Simulation summary

PBE0-D3(BJ) on r²SCAN+rVV10 geometries predicts that the reaction Si-O + NH3 → Si-NH2 + H-O of one molecule with one Si-O bond in amorphous ZrSiO4 (at one 1.67 Å bond picked for a low transition state, with the attacked Si bonded to 4 O, and the leaving O to 1 Si and 2 Zr at angles of 98° and 105° to the bond) (remark: barely checked against measurements; a learned potential made the glass; other bonds change too; probably about 0.2 eV too low, to judge by coupled cluster on molecules; the search is unsure in glasses with a metal; includes the molecule's move from another atom, where it may react more easily; a higher saddle may lie on the way) has an activation energy E_a from the lowest-energy pre-reaction state at the bond of 1.09 eV.

ωB97M-V//r²SCAN+rVV10 gives the reaction O-H* + AlCl3 → O-AlCl2* + HCl (first ligand exchange) on hydroxylated monoclinic ZrO2(001) with 7.5×10¹⁴ cm⁻² bridging OH groups (lateral cell area of 1.07 nm²) (remark: r2SCAN+rVV10 missed its lab check on barriers; a higher saddle may lie on the way; a lower path may exist) an activation barrier relative to the adsorbed state of 1.09 eV, an energy of the transition state above the separated reactants of -1.83 eV, a ΔE‡_rev (referenced to an intermediate) of 1.17 eV and an E_a,overall incl. desorption (largest energy increase from any state to a later one) of 1.09 eV.

RPBE//r²SCAN+rVV10 gives the reaction CH3* + H* → CH4(g) (recombinative desorption) at two bonded surface atoms (Ga-CH3 and Bi-H) on otherwise uncovered (110) surface of GaAs (lateral cell area of 1.35 nm²) (remark: r2SCAN+rVV10 missed its lab check on barriers) an activation barrier of 0.82 eV and a ΔE‡_rev (adsorbed products) of 2.01 eV.

HSE06-D3(BJ)//r²SCAN+rVV10 with a ωB97M-V cluster correction predicts that the etch step (*Si)2(*SiH)Si(NH2) + HF(g) + H2O(g) → (*Si)2SiF(NH2) + *SiH2 + H2O(g) (HF breaking the Si-Si dimer bond, with H2O as the proton's relay) on silicon (100)-(2×1) surface whose dimers each carry one NH2 and one H, with NH2 always on the same side of the row (1.18 nm² slab model) (remark: r2SCAN+rVV10 missed its lab check on barriers) has an activation barrier relative to the adsorbed reactants of 2.22 eV.

HSE06-D3(BJ)//r²SCAN+rVV10 predicts that the reaction O-H* + Ga(acac)3 → O-Ga(acac)2* + Hacac (first ligand exchange) on hydroxylated β-Ga2O3(010), with 5.8 terminal OH and 5.8 bridging OH per nm² (1.37 nm² cell) (remark: r2SCAN+rVV10 missed its lab check on barriers) has an activation barrier relative to the adsorbed state of 1.01 eV, an energy of the transition state above the separated reactants of -0.40 eV and a reverse barrier (from the adsorbed state) of 0.97 eV.

HSE06-D3(BJ)//r²SCAN+rVV10 with a CCSD(T) cluster correction gives the etch step (*N)Si(OH)3 + H2O(g) → *NH + Si(OH)4(g) (H2O breaking the last Si-N back bond; once the site has reacted with 2 H2O; the site also has a dative bond to *NH2) on β-Si3N4(10-10) with NH2 and NH coverages of 4.5 and 4.5 nm⁻² (1.32 nm² slab model) (remark: r2SCAN+rVV10 missed its lab check on barriers; a barrierless path may exist; a higher saddle may lie on the way; a lower path may exist) an activation barrier relative to the adsorbed reactants of 1.31 eV, a ΔE_TS vs. isolated reactants of 0.63 eV, a ΔE‡_rev (adsorbed products → TS) of 2.18 eV and an effective activation energy E_a,eff (largest rise from any state to any subsequent state, desorption included) of 1.41 eV.

rev-vdW-DF2//r²SCAN+rVV10 gives the reaction SbH3(g) → SbH2* + H* (dissociative adsorption) at the two atoms of one dimer (bare Ge and bare Ge) on otherwise Cl-covered Ge(001) with a (2×1) reconstruction (lateral cell area of 2.56 nm²) (remark: r2SCAN+rVV10 missed its lab check on barriers) an activation barrier relative to the adsorbed state of 0.76 eV, an energy of the transition state above the separated reactants of -0.32 eV and a barrier for the reverse reaction of 1.43 eV.

RPBE//r²SCAN+rVV10 predicts that the etch step (*O)SiF3 + HCl(g) → *OH + SiClF3(g) (HCl breaking the last Si-O back bond; once the site has reacted with 2 HF) on amorphous SiO2 with 4.1 F per nm² (at the Si that starts bonded to F at 1.56, F at 1.57, F at 1.57 and O at 1.60 Å, whose 1.60 Å bond breaks, 1.45 nm² cell) (remark: r2SCAN+rVV10 missed its lab check on barriers; one patch of a glass that a learned potential made; one site of one small amorphous model; the surface is metastable, as it has a lower form) has an activation barrier relative to the adsorbed reactants of 1.76 eV, a ΔE_TS vs. isolated reactants of 1.95 eV, a ΔE‡_rev (adsorbed products → TS) of 1.70 eV and an effective activation energy E_a,eff (largest rise from any state to any subsequent state, desorption included) of 1.95 eV.

ωB97M-V//r²SCAN+rVV10 gives the ligand transfer F* + CH3OH → OCH3* + HF, which hands OCH3 to a top Zr atom (originally bonded to 6 F) on β-ZrF4 (100) surface (A = 1.54 nm² per surface cell) (remark: r2SCAN+rVV10 missed its lab check on barriers; the saddle may be that of another motion) an activation barrier relative to the adsorbed state of 1.27 eV, a ΔE_TS (relative to the separated reactants) of -0.28 eV, a barrier for the reverse step, starting from the adsorbed products of 0.11 eV and an E_a,overall (largest rise from any state to a later one, incl. desorption) of 1.49 eV.

r²SCAN+rVV10 predicts that the reaction O-H* + Cu(hfac)(vtms) → O-Cu(vtms)* + Hhfac (first ligand exchange; vtms = vinyltrimethylsilane) on hydroxylated monoclinic HfO2(-111), with 2.3 terminal OH and 2.3 bridging OH per nm² (1.31 nm² cell) (remark: this method missed its lab check on barriers; a higher saddle may lie on the way; a lower path may exist; other bonds change too) has an activation barrier relative to the adsorbed state of 1.99 eV.

r²SCAN+rVV10 predicts that the reaction N2H4(g) + Cl* → N2H3* + HCl(g) (exchange with a surface group; the molecule's H atom bonds to the surface group's Cl atom, and the rest of the molecule stays on the surface) at a surface Ga atom on otherwise hydrogen-covered GaN(0001) surface (3/4 ML H, with an H-terminated Ga neighbour, 1.05 nm² supercell) (remark: not checked against measurements; the barrier may be largely the molecule's release from another site; the products lie above the transition state; the saddle covers only part of the step) has an activation barrier relative to the adsorbed state of 0.33 eV, an energy of the transition state above the separated reactants of -1.84 eV and an E_a,overall incl. desorption (largest energy increase from any state to a later one) of 2.34 eV.

ωB97M-V//r²SCAN+rVV10 predicts that the reaction N2H4 → NHNH2* + H* (dissociative adsorption) on bare rutile TiO2(110) (lateral cell area of 1.15 nm²) (remark: r2SCAN+rVV10 missed its lab check on barriers; sensitive to the slab's thickness) has an activation barrier relative to the adsorbed state of 0.72 eV, an energy of the transition state above the separated reactants of -1.24 eV and a barrier for the reverse reaction of 0.27 eV.

r²SCAN+rVV10 predicts that the reaction O-H* + WF6 → O-WF5* + HF (first ligand exchange) on GaAs(110) with adsorbed OH (one per top Ga) and H (one per top As) (lateral cell area of 1.35 nm²) (remark: this method missed its lab check on barriers) has an activation barrier relative to the adsorbed state of 0.99 eV, an energy of the transition state above the separated reactants of -0.19 eV, a ΔE‡_rev (adsorbed products) of 1.32 eV and an E_a,overall incl. desorption (largest energy increase from any state to a later one) of 0.99 eV.

rev-vdW-DF2//r²SCAN+rVV10 predicts that the reaction H* + H* → H2(g) (recombinative desorption) at two bonded surface atoms (Ga-H and N-H) on GaN(10-10), otherwise clean, with a single Si in the closest top site of the same kind not bonded to the site (lateral cell area of 1.32 nm²) (remark: r2SCAN+rVV10 missed its lab check on barriers) has an activation barrier of 2.39 eV and a ΔE‡_rev (adsorbed products) of 0.76 eV.

r²SCAN+rVV10 predicts that the reaction O-H* + O-AlCl2* → (O)2AlCl* + HCl (later ligand exchange; following O-H* + AlCl3 → O-AlCl2* + HCl; the grafted Al is bonded to one O and two OH of the surface) on amorphous Ta2O5 surface with an OH density of 4.7 nm⁻² (lateral cell area of 1.27 nm²) (remark: this method missed its lab check on barriers; one patch of a glass that a learned potential made) has an activation barrier of 1.11 eV, a ΔE‡_rev (adsorbed products) of 0.00 eV and an E_a,overall incl. desorption (largest energy increase from any state to a later one) of 1.45 eV.

HSE06-D3(BJ)//r²SCAN+rVV10 predicts that the reaction H2(g) + CH3* → H* + CH4(g) (exchange with a surface group; the molecule's H atom bonds to the surface group's C atom, and the rest of the molecule stays on the surface) at a surface Ga atom on otherwise uncovered (110) surface of GaSb (neighbouring Sb atom carrying H, lateral cell area 1.58 nm²) (remark: not checked against measurements) has an activation barrier relative to the adsorbed state of 1.53 eV, an energy of the transition state above the separated reactants of 1.42 eV, a ΔE‡_rev (adsorbed products) of 1.71 eV and an E_a,overall incl. desorption (largest energy increase from any state to a later one) of 1.53 eV.